DFT results

hafnium niobium fluoride (HfNbF6) (Fm-3m) | PET-OMat-S (machine-learned potential) | elastic constant C11: 200.6 GPa | elastic constant C12: 14.21 GPa | elastic constant C44: 0.10 GPa
scandium platinum boride (Sc2Pt6B) (Fm-3m) | DFT-LDA | elastic constant C11: 283.1 GPa | elastic constant C12: 213.2 GPa | elastic constant C44: -86.64 GPa
RuGaH6 (R-3) | DFT (PBEsol) (remark: doubtful: the cell is unstable against strain in DFT) | elastic constant C11: 16.64 GPa | elastic constant C12: 67.10 GPa | elastic constant C13: 40.10 GPa | elastic constant C33: 113.6 GPa | elastic constant C44: -9.11 GPa
intermetallic Pt2NiAuAl6 (P3m1) | EAM (force field) | elastic constant C11: 45.15 GPa | elastic constant C12: 97.91 GPa | elastic constant C13: 54.70 GPa | elastic constant C33: 121.9 GPa | elastic constant C44: 1.91 GPa